DFT results

* AlB2AsPSb [Cm, #8]: vdW-DF-cx (remark: doubtful: the gap is so narrow that the bands may be inverted) electron effective mass 0.39 m_e
* Pb2Sn2ZnTe5 [P3m1]: HSE06 hybrid DFT electron effective mass 0.19 m_e
* ZnTl2SiSe4 [I-42m]: r2SCAN meta-GGA electron effective mass 0.31 m_e
* CaBiO2I [Cmcm, #63]: r2SCAN meta-GGA electron effective mass 0.61 m_e
* Hf2TiSe3S3 [P1, #1]: vdW-DF2 (remark: doubtful) electron effective mass 0.85 m_e
* BaSrMo2O8 [Pm]: r2SCAN meta-GGA (remark: doubtful) electron effective mass 5.63 m_e
* InGaAl3P5 [R3m, #160]: r2SCAN meta-GGA electron effective mass 0.36 m_e
* CsSnFBr2 [P2_1/m, #11]: r2SCAN meta-GGA electron effective mass 0.55 m_e
* Li2GaAlSe4 [I-42m]: r2SCAN meta-GGA electron effective mass 0.23 m_e
* Al3PAsSb [Cm]: r2SCAN meta-GGA electron effective mass 0.33 m_e
* Ba3SrGe2S8 [Pm, #6]: DFT (PBEsol) (remark: doubtful) electron effective mass 0.74 m_e
* CaSe3 [Aea2]: mTASK electron effective mass 0.51 m_e
* CsAlSi [P63/mmc]: r2SCAN meta-GGA (remark: doubtful: the gap is so narrow that the bands may be inverted) electron effective mass 0.18 m_e
* Zr2Co2BiSb [P-4m2, #115], superlattice with 1/1 periodicity: WC (remark: doubtful) electron effective mass 1.64 m_e
* Zn2GeSiSb4 [I-4]: mBEEF (remark: doubtful) electron effective mass 0.14 m_e
* AgLiSn2Br6 [R3, #146]: r2SCAN+D3(BJ)-ATM electron effective mass 0.95 m_e
* C2I4S2 [P2_1/c, #14]: rVV10 electron effective mass 0.64 m_e
* Mg2Cd2ZnSe5 [I-4m2, #119]: r2SCAN meta-GGA electron effective mass 0.16 m_e
* BeCdGe2P4 [I-4, #82]: DFT-LDA (remark: doubtful) electron effective mass 0.40 m_e
* CsMgAgS2 [Cmme, #67]: r2SCAN meta-GGA electron effective mass 0.46 m_e
* K2Ca2BiAs [P4mm, #99]: rMS-RPBEl electron effective mass 0.20 m_e
* MgCd2PClI2 [Pm, #6]: r2SCAN meta-GGA electron effective mass 0.27 m_e
* Cs5H3F2 [C2/m, #12]: HSE06 hybrid DFT electron effective mass 0.62 m_e
* MgGa2Se3Te [P1, #1]: DFT-LDA electron effective mass 0.16 m_e
* Mo3S5Se [R3, #146]: GFN1-xTB (tight binding) (remark: doubtful: it relaxed to a cell whose proportions differ from the given one's by over 8%) electron effective mass 1.57 m_e
* Y2VBiO8 [I-4m2, #119]: r2SCAN meta-GGA (remark: doubtful) electron effective mass 1.28 m_e
* HfSn4S10 [C2/m, #12]: rVV10 (remark: doubtful) electron effective mass 0.70 m_e
* Rb2SrMgBi2 [P-4m2, #115]: MS-B86bl electron effective mass 0.11 m_e
* Au4Se4BrCl3 [P1, #1]: HSE06+D3(BJ) electron effective mass 0.31 m_e
* LiIn2BiI6 [R3]: DFT (PBEsol) (remark: doubtful) electron effective mass 0.68 m_e
* HfSn2S3Se3 [P3m1]: r2SCAN+D3(BJ) electron effective mass 0.45 m_e
* Be2MgHgSe4 [I-4, #82]: GLLB-SC electron effective mass 0.21 m_e